Simulation summary

With LAK + Boltzmann transport with a constant mean free path, we obtain for cubic YCu₄In in F4̄3m, No. 216 (r2SCAN-optimized geometry) (remark: the same calculation in r2SCAN missed its lab check; its Fermi surface is small, so slight doping could change this greatly) an apparent carrier density from the size of the mean Hall coefficient at 295 K of 0.0892 ×10²² cm⁻³ and a Hall mobility at 295 K per nm of mean free path of 1.93 cm²/(V s).
With RPBE//rev-vdW-DF2, we obtain for the reaction C2H2* → 2 CH* on Mo(321) (remark: not checked against measurements) a reaction energy (each species adsorbed separately) of 0.33 eV.
With scalar-relativistic MP2, we obtain for a single gas-phase pair of neutral Y and W atoms (lowest state found, referenced to the free atoms) (remark: not checked against measurements; lacks spin-orbit coupling, which matters here) an interaction energy (1.1 Å apart) of 135.7 eV, an interaction energy (1.2 Å apart) of 84.14 eV, an interaction energy (1.3 Å apart) of 51.73 eV, an interaction energy (1.4 Å apart) of 30.68 eV and an interaction energy (1.8 Å apart) of 1.210 eV.
Calculations on gaseous Co(CO)2(NO)(PH3) (name: dicarbonyl(nitrosyl)(phosphine)cobalt) with binary-encounter-Bethe (BEB) theory on Hartree-Fock orbitals with an ωB97M-V threshold (remark: not checked against measurements; its ionization threshold is unsure; Hartree-Fock's electronic state may differ from DFT's; spin-contaminated) yield a total electron-impact ionization cross section at 8 eV of 0.00289 Å², a total electron-impact ionization cross section at 10 eV of 0.191 Å², a total electron-impact ionization cross section at 12 eV of 0.523 Å², a total electron-impact ionization cross section at 15 eV of 1.21 Å², a total electron-impact ionization cross section at 20 eV of 3.18 Å² and a total electron-impact ionization cross section at 30 eV of 7.43 Å².
Calculations on the reaction C3H9Si* + H2 → C3H10Si + H* at a full inhibitor layer of (dimethylamino)trimethylsilane (bound by SiMe3(NMe2) → SiC3H9* + C2H6N*; 1.3 per nm²) on clean C54-TiSi₂(001) (1.57 nm² slab cell, gas phase at 10 Pa) with transition-state theory on optB88-vdW//r2SCAN+rVV10 (remark: r2SCAN+rVV10 missed its lab check on layers' densities and losses; a higher saddle may lie on the way; the slab has a lower form) yield a log10 of the net rate per site in s⁻¹, ignoring competing reactions (150 °C) of -1.5, a log10 of the net rate per site in s⁻¹, ignoring competing reactions (250 °C) of -0.7, a log10 of the net rate per site in s⁻¹, ignoring competing reactions (350 °C) of -0.2 and a log10 of the net rate per site in s⁻¹, ignoring competing reactions (450 °C) of 0.1.
With r2SCAN + Boltzmann transport, we obtain for Si-terminated fluorite NiSi2(111) roughened by a compact island of about half a monolayer of its own atoms (cut with its top layer 0.78 Å above the next (Ni) layer, 151 Å² surface cell) (remark: this method missed its lab check on pure metals) a diffuseness 1 - p of electron scattering (share of drift momentum lost, 0 if specular) of 0.710 and an added resistivity times thickness per surface of a thick film of 21.51 μΩ cm nm.
With r²SCAN, we obtain for an O atom (bonded to 1 In, 1 Ga and 1 Zn at 1.81 to 2.16 Å) in a-InGaZnO₄ (low density, 5.53 g/cc) (non-defective cell, melt-quench realization 7) (remark: such values missed their lab check; a learned potential made the glass) a quadrupole coupling C_Q of ¹⁷O of 5.44 MHz and a field-gradient asymmetry η of 0.42.
With transition-state theory on HSE06-D3(BJ)//r2SCAN+rVV10, we obtain for the reaction O-H* + HfCp2Me2 → O-Hf(C5H5)Me2* + CpH (HfCp2Me2 = bis(cyclopentadienyl)dimethylhafnium) at a full inhibitor layer of acetylacetone (enol) (bound by Hacac + OH* → C5H7O2* + H2O; 3.3 per nm²) on a-HfO₂ with an OH site density of 6.7 sites/nm² (1.19 nm² slab cell, gas phase at 10 Pa) (remark: not checked against measurements; from a constrained structure, not a true saddle; one patch of a glass that a learned potential made; with estimated vibrations) a log10 of the rate constant of the reaction from the adsorbed state in s⁻¹ (250 °C) of -29.1.
Calculations on the gas-phase dissociative ionization e⁻ + SiMe2(SiH3) → SiMe(SiH3)⁺ + CH3 + 2 e⁻ with CCSD(T)//ωB97X-D3(BJ) (remark: not checked against measurements) yield a thermochemical threshold energy at 0 K of 10.55 eV.
With ωB97M-V//ωB97X-D3(BJ), we obtain for gaseous Ir(C5Me5)(CO) (name: carbonyl(pentamethylcyclopentadienyl)iridium) a Ir 5d share of the extra electron's orbital in the relaxed anion of 45 %, a C 2p share of the extra electron's orbital in the relaxed anion of 40 %, a O 2p share of the extra electron's orbital in the relaxed anion of 8 % and a root-mean-square radius of the extra electron's orbital in the relaxed anion of 2.0 Å.
Calculations on an In atom (bonded to 3 Cl, and to 3 O of the surface) of intact adsorbed InCl3 on Al₂O₃ (amorphous, 7.2 surface OH per nm²) (coverage 0.90 × 10¹⁴ cm⁻²) with PBEsol ΔSCF on r2SCAN+rVV10 geometries (remark: not checked against measurements; one small patch, and a learned potential made the glass; the surface is metastable, as it has a lower form; a bond of the surface opens) yield a core-level In 3d5/2 binding-energy shift (relative to In bonded to 3 Cl in gaseous InCl3) of -2.93 eV.
With PBE0-D3(BJ), we obtain for the gas-phase reaction ZnH(NH2) → Zn(NH2) + H a Zn-H distance to the leaving ligand in the reactant of 1.504 Å, a total Wiberg-Mayer bond order to the leaving ligand of 0.63, a relaxed force constant of the bond that breaks of 237 N/m, a Bader charge on the leaving ligand in the reactant of -0.33 e and an electronic dissociation energy to unrelaxed fragments of 345 kJ/mol.